DFT results

At the HSE06 level, an O atom (bonded to 2 Si at 1.60 to 1.68 Å with an angle of 153°; 2.5 Å from the defect's centre; 0.3 Å into the amorphous SiO2 from the interface) at a regular Si-Si bond with added H (charge -1; 1.2 Å into the Si from the interface) in a stack of SiO2/Si(001) system with nitrogen incorporation (remark: one small model of the interface; atoms move off their sites) shows a net charge on O from ground-state IAO population analysis of -0.90 e. According to HSE06, an O atom (bonded to 2 Hf at 1.93 to 1.96 Å with an angle of 121°; 5.2 Å from the defect's centre; 0.3 Å into the monoclinic HfO2 from the interface) at interstitial H (charge -1; 1.3 Å into the amorphous SiO2 from the interface) in a stack of HfO2 (monoclinic, (001) orientation) on SiO2 (amorphous) (remark: one small model of the interface) has a net charge on O from ground-state IAO population analysis of -0.72 e. At the HSE06 level, an O atom (bonded to 1 H at 0.97 Å, 2 Ga at 1.87 to 2.27 Å and 1 Zn at 2.17 Å; bonded to the added H; 5.0 Å into the amorphous InGaZnO4 from the interface) at interstitial H (charge +1; 5.0 Å into the amorphous InGaZnO4 from the interface) in a stack of amorphous SiO2 on amorphous InGaZnO4 (model 2) (remark: one small model of the interface; includes a wider rearrangement of the stack) shows a net charge on O from ground-state IAO population analysis of -0.79 e. According to HSE06, an O atom (bonded to 2 Si at 1.64 Å with an angle of 142°; 4.1 Å from the defect's centre; 0.1 Å into the Si from the interface) at a Si dangling bond (backed by three Si) (charge +1; 1.0 Å into the Si from the interface) in a stack of Si(001)–HfSiO4 interface (remark: one small model of the interface) has a net charge on O from ground-state IAO population analysis of -0.90 e. At the HSE06 level, an O atom (bonded to 2 Si at 1.59 to 1.61 Å with an angle of 153°; 4.7 Å into the amorphous SiO2 from the interface at the Si face (0001) of 4H-SiC) in a stack of SiO2/4H-SiC (polar faces) (remark: one small model of the interface) shows a net charge on O from ground-state IAO population analysis of -0.92 e. According to HSE06, an O atom (bonded to 3 Al at 1.77 to 1.84 Å; 1.1 Å into the amorphous Al2O3 from the interface at the N face (000-1) of GaN) in a stack of Al2O3 on GaN(0001) (remark: one small model of the interface; the glass has partly ordered) has a net charge on O from ground-state IAO population analysis of -0.88 e. According to HSE06, an O atom (bonded to 3 Hf at 1.97 to 2.17 Å; 2.1 Å from the defect's centre; 2.2 Å into the amorphous HfO2 from the interface) at an O vacancy (charge 0; 4.1 Å into the amorphous HfO2 from the interface) in a stack of amorphous HfO2 on amorphous Al2O3 (remark: one small model of the interface) has a net charge on O from ground-state IAO population analysis of -0.70 e.